{"compound": "P vacancy near the pseudomorphic In₀.₅Ga₀.₅As/InP(001) interface", "system": "5.2-Å depth into InP relative to interface 1, bonded to 4 In atoms", "method": "r2SCAN", "remark": "one site in one model; shallow levels aren't counted", "stable charge across the gap of In0.5Ga0.5As [e]": 1}
{"compound": "InMe3 adsorbed on GaAs(100)-(2×2), ending in As-S pairs", "system": "coverage 0.78 per nm², intact", "method": "HSE06-D3//r2SCAN+rVV10", "remark": "not checked against measurements; at best metastable, as a reacted form is lower in r2SCAN+rVV10", "adsorption energy (negative if bound) [eV]": -1.07}
{"compound": "CH–N bond-breaking step HCN* → CH* + N* on Al-terminated D023-ZrAl₃(110)", "method": "rev-vdW-DF2", "remark": "not checked against measurements", "reaction energy (each species adsorbed separately) [eV]": -0.84}
{"compound": "amorphous In-Ga mixed oxide with a molar In-to-Ga ratio of 1:5", "system": "Ga atom (bonded to 4 O; 2.74 Å from the defect) at an O vacancy holding one H (charge +1; as H on metal; the missing O was bonded to 1 In and 2 Ga; nearest metals Ga at 1.7 Å, In at 2.2 Å, Ga at 2.8 Å, Ga at 3.0 Å and Ga at 3.3 Å)", "method": "LAK on r2SCAN geometries", "remark": "such values missed their lab check; a learned potential made the glass; includes a lasting rearrangement of the glass", "quadrupole coupling C_Q of ⁷¹Ga [MHz]": 24.7}
{"compound": "amorphous Ta2O5", "system": "one triplet O2 molecule, at one cell's bottleneck, in a ring of 6 Ta and 6 O atoms, centred 1.8 Å from the nearest atom of the undisturbed glass, closest contact O to O 2.25 Å", "method": "r2SCAN+rVV10", "remark": "a learned potential made the glass; bonds of the glass change; the search can miss sites where the gas takes an electron or reacts; the barrier is only a lower bound for its path; one of the path's saddles is unconfirmed, so the barrier may be too low; a lower path may be missing", "length of the hop over the barrier [Å]": 2.1, "largest net move of an atom of the glass in the hop over the barrier [Å]": 1.3, "barrier of that single hop from its shallower side (at coarser settings) [eV]": 0.65, "barrier of that single hop from its deeper side (at coarser settings) [eV]": 1.77}
{"compound": "Ca-substituted polar orthorhombic HfO₂ with Ca on 6.25% of cation sites and 3.12% of the O sites vacant to compensate it", "system": "Hf₃₀Ca₂O₆₂ SQS (one configuration), (001) film strained biaxially by 0%, collective polarization reversal, o-t-o path", "method": "r2SCAN+rVV10", "remark": "the tetragonal structure is distorted", "volume per cation site (at the transition state) [Å³]": 33.50, "calculated band gap (at the transition state) [eV]": 4.36}
{"compound": "hydroxylated m-ZrO₂(1̄11) with 4.5 bridging OH/nm²", "system": "band of the Zr-O stretch of O bonded to Hf and Zr (mixed with the antisymmetric Zr-O stretch of O bonded to Hf and three Zr; one mode per cell) at the reacting site before the step O-H* + O-HfCl3* → (O)2HfCl2* + HCl (earlier: HfCl4 binds at O-H and loses Cl as HCl), 1.3 nm² surface cell", "method": "r2SCAN+rVV10", "remark": "less sure, as it couples to atoms that were held", "share of the named motion in the band [%]": 58}
{"compound": "diffusive transport of nitrogen along the Σ5[001](210) symmetric tilt GB in molybdenum (bcc)", "method": "RPBE", "remark": "the same calculation in r2SCAN missed its lab check", "energy of the substitutional N above the most stable state of N there [eV]": 0.23, "energy of the interstitial N above the most stable state of N there [eV]": 0.00}